According to rev-vdW-DF2, the band of the antisymmetric deformation of CH3 bonded to Si (6 modes per cell) at the reacting site after the step Si-H* + SiMe3(NMe2) → Si-SiMe3* + HNMe2 on (111) face of silicon with one hydrogen atom chemisorbed on each outermost atom (1.2 nm² surface cell) (remark: the product may have lower forms) has an intensity-weighted band centre (harmonic) of 1399 cm-1. According to PBEsol, the band of the bend of CH bonded to two C and Hf (mixed with the C-C stretch of CH bonded to two C and Hf; the highest in wavenumber of 6 such; 2 modes per cell) at the reacting site after the step O-H* + HfCp(NMe2)3 → O-Hf(C5H5)(NMe2)2* + HNMe2 on (101)-oriented alpha-cristobalite SiO2 with 4.9 Q3 Si-OH surface sites per nm² (1.6 nm² surface cell) (remark: such values missed their lab check in r2SCAN+rVV10; the product may have lower forms) has an intensity-weighted band centre (harmonic) of 1428 cm-1. According to r2SCAN+rVV10, a gain peak (mostly the scissor of NH2 bonded to Si; the higher in wavenumber of 2 such) in the infrared difference spectrum (after less before, reacting groups only, field normal to the surface, 20 cm-1 line width) of the step N-MoF5* + NH3 → N-MoF4(NH2)* + HF (earlier: MoF6 binds at N-H and loses F as HF; one surface proton had also moved) on β-Si3N4(0001) with 6.0 NH2 and 6.0 NH per nm² (1.5 nm² cell) (remark: such values missed their lab check in r2SCAN+rVV10; the product may have lower forms) has a harmonic normal-mode frequency of 1596 cm-1. At the r2SCAN+rVV10 level, the band of the Hf-O stretch of OH bonded to Hf (mixed with the torsion of OH bonded to Hf; one mode per cell) at the reacting site before the step O-H* + SiMe3Cl → O-SiMe3* + HCl on hydroxylated monoclinic HfO2(-111), with 2.3 terminal OH and 2.3 bridging OH per nm² (1.3 nm² cell) (remark: such values missed their lab check in r2SCAN+rVV10) shows a harmonic normal-mode frequency of 536 cm-1. According to rev-vdW-DF2, the band of the antisymmetric Ir-O stretch of O bonded to three Ir (8 modes per cell) on Ir(111), with a quarter layer of O in fcc hollows (2×2) (1.0 nm² surface cell) (remark: such values missed their lab check in r2SCAN+rVV10) has an intensity-weighted band centre (harmonic) of 378 cm-1. According to r2SCAN, the H(i)–Ag(Zn) complex in ZnO (zinc oxide) (charge 0, Cs symmetry, local vibrational mode: the highest of 4, mainly a stretch of O-H) has a mode frequency (harmonic) of 3376 cm-1, a wavenumber ν̃ in the harmonic approximation for ²H on the defect's H site of 2455 cm-1 and a harmonic wavenumber after ¹⁶O → ¹⁸O isotopic substitution of one oxygen atom 0.98 Å from the defect's hydrogen of 3365 cm-1. At the HSE06 at r2SCAN's lattice level, the H(i)–V(Si) complex in 4H-silicon carbide (4H polytype, charge -3, Cs symmetry, local vibrational mode: the highest of 3 found about its light atoms, mainly a stretch of C-H) (remark: further local modes may be missing) shows a mode frequency (harmonic) of 2947 cm-1. At the PBEsol level, the band of the twist of CH2 bonded to C and N (3 modes per cell) at the reacting site after the step Ge-H* + Hf(NEtMe)4 → Ge-Hf(NEtMe)3* + HNEtMe on H/Ge(100)-(2×1) at 1 ML coverage (one H on each dimerized Ge) (1.3 nm² surface cell) (remark: the product may have lower forms) shows an intensity-weighted band centre (harmonic) of 1257 cm-1. At the ωB97X-D3(BJ) level, gaseous AlHBr⁻ (singlet, anion of: bromohydridoaluminium) shows a harmonic wave number ν̃ of vibration 1 of 3 in order of increasing energy of 268 cm-1, a harmonic wave number ν̃ of vibration 2 of 3 in order of increasing energy of 616 cm-1 and a harmonic wave number ν̃ of vibration 3 of 3 in order of increasing energy of 1492 cm-1. According to ωB97X-D3(BJ), gaseous [(LiI)2]⁻ (doublet, rearranged, anion of: lithium iodide dimer) has a harmonic wave number ν̃ of vibration 1 of 6 in order of increasing energy of 49 cm-1, a harmonic wave number ν̃ of vibration 2 of 6 in order of increasing energy of 85 cm-1, a harmonic wave number ν̃ of vibration 3 of 6 in order of increasing energy of 101 cm-1, a harmonic wave number ν̃ of vibration 4 of 6 in order of increasing energy of 131 cm-1, a harmonic wave number ν̃ of vibration 5 of 6 in order of increasing energy of 340 cm-1 and a harmonic wave number ν̃ of vibration 6 of 6 in order of increasing energy of 566 cm-1. At the ωB97X-D3(BJ) level, gaseous WSCl2 (name: dichlorosulfidotungsten) (remark: a ground state's spin is unsure) shows a harmonic wave number ν̃ of vibration 1 of 6 in order of increasing energy of 77 cm-1, a harmonic wave number ν̃ of vibration 2 of 6 in order of increasing energy of 104 cm-1, a harmonic wave number ν̃ of vibration 3 of 6 in order of increasing energy of 117 cm-1, a harmonic wave number ν̃ of vibration 4 of 6 in order of increasing energy of 405 cm-1, a harmonic wave number ν̃ of vibration 5 of 6 in order of increasing energy of 417 cm-1 and a harmonic wave number ν̃ of vibration 6 of 6 in order of increasing energy of 600 cm-1. According to RPBE at r2SCAN's lattice, the P(N) defect in GaN (gallium nitride) (charge 0, C3v symmetry, local vibrational mode: the highest of 2, 2-fold degenerate, in a phonon gap) (remark: its lab check passed, but had no case like this) has a mode frequency (harmonic) of 475 cm-1. According to ωB97X-D3(BJ), gaseous WOCl2 (name: dichlorooxotungsten) (remark: a ground state's spin is unsure) has a harmonic wave number ν̃ of vibration 1 of 6 in order of increasing energy of 102 cm-1, a harmonic wave number ν̃ of vibration 2 of 6 in order of increasing energy of 106 cm-1, a harmonic wave number ν̃ of vibration 3 of 6 in order of increasing energy of 190 cm-1, a harmonic wave number ν̃ of vibration 4 of 6 in order of increasing energy of 403 cm-1, a harmonic wave number ν̃ of vibration 5 of 6 in order of increasing energy of 420 cm-1 and a harmonic wave number ν̃ of vibration 6 of 6 in order of increasing energy of 1085 cm-1.